Simulation summary

With r2SCAN+rVV10, we obtain for TlAgScCl6 (C2) a hole mass 15° off [101] of 2.9 m0, a hole mass 17° off [10−1] of 6.7 m0 and an effective hole mass parallel to b of 9.3 m0.

Calculations on Rh$_2$ZnSn$_2$ (P4/mbm) with r2SCAN yield a R at λ = 450 nm of 39 %, a R at λ = 550 nm of 51 %, a R at λ = 633 nm of 54 % and a R at λ = 650 nm of 55 %.